Simulation summary

1. an O vacancy near the interface of Al2O3 on cation-terminated In0.5Ga0.5As(001), 5.8 Å into the amorphous Al2O3 from interface 2, the lower cation-terminated (001) face of In0.5Ga0.5As against Al2O3, at a site bonded to 3 Al: HSE (remark: one site in one model; a nearby site is lower; a lower state of another sort isn't counted; not converged with the cell's size; a lower structure may be missing; this method missed its lab check; includes rebonding) mass-weighted displacement ΔQ between charge states +2 and 0 15.8 amu^½ Å